crystal & symmetry & theory & result \\
\hline
CsAcSe$_2$ & R$\bar{3}$m & r2SCAN+rVV10 & field gradient Vzz (Cs) -9.20 ×10²¹ V/m²; field gradient's asymmetry (Cs) 0.00; quadrupole coupling size (Cs) 0.763 MHz; highest NQR line (Cs) 0.163 MHz; field gradient Vzz (Ac) 11.1 ×10²¹ V/m²; field gradient's asymmetry (Ac) 0.00 \\
Tl$_3$Bi$_2$TiTe$_6$ & C2/m & r2SCAN+rVV10 & other spins edge below the valence band top 0.23 eV; other spins edge above the conduction band bottom 0.43 eV \\
NiPd5Pt6 & Immm & r²SCAN & volume 14.8 Å³ per atom \\
Zr$_6$Tl$_2$H & Fm$\bar{3}$m & r²SCAN & plasma frequency 3.06 eV; rms Fermi velocity 3.86 ×10⁵ m/s; resistivity times mean free path 21.6 ×10⁻¹⁶ Ω m² \\
RaTc$_2$P$_2$ & I4/mmm & r²SCAN & energy of formation -0.81 eV per atom \\
K3Cu3Nb2S8 & C2/c & HSE06 & calculated least direct gap 3.01 eV; calculated band gap with spin-orbit coupling 2.85 eV \\
Ca$_2$VN$_3$ & C2/c & GW (G0W0 from r2SCAN) & quasiparticle weight at valence top 0.74; quasiparticle weight at conduction bottom 0.74 \\
Nd$_2$SnS$_5$ & Pbam & r²SCAN & electron mass (along c) 0.20 m_e; electron mass (along b) 0.20 m_e; electron mass (along a) 0.27 m_e \\
C$_5$H$_5$CoN$_5$O$_3$ & P$\bar{1}$ & r2SCAN+rVV10 & elastic constant (C24) -16.2 GPa; elastic constant (C25) -3.6 GPa; elastic constant (C26) 14.2 GPa; elastic constant (C34) -6.1 GPa; elastic constant (C35) -2.1 GPa; elastic constant (C36) 2.9 GPa \\
CsK$_2$NpCl$_6$ & P2$_1$/c & r2SCAN+U & band centre from the valence band top (filled shells, Np 5f) -0.26 eV; electrons per atom (filled shells, Cl 3p) 5.6; band centre from the valence band top (filled shells, Cl 3p) -3.07 eV \\
K2GeO2 & P-1 & r2SCAN shifted to the HSE06 gap & refractive index at 589 nm (at 53° from b) 1.84; refractive index at 589 nm (at 49° from a) 1.86; refractive index at 589 nm (at 38° from b) 1.93 \\
CaMgAu$_4$ & C2/m & HSE06 & calculated band gap 0.00 eV \\